Calculated properties

tetragonal LiAgIn2Te4 (lithium silver indium telluride) (space group I-4) was studied in the study of doping limits (r2SCAN, against HSE06's band edges), where its n-type doping limit below the conduction-band bottom equals 0.33 eV and its p-type doping limit above the valence-band top equals 0.13 eV.
orthorhombic K2CuNbSe4 (potassium copper niobium selenide) (space group Fddd) was studied in the study of doping limits (r2SCAN+rVV10, against HSE06's band edges), where its n-type doping limit below the conduction-band bottom equals 0.34 eV, its p-type doping limit above the valence-band top equals -0.22 eV and its lower doping limit equals -0.22 eV.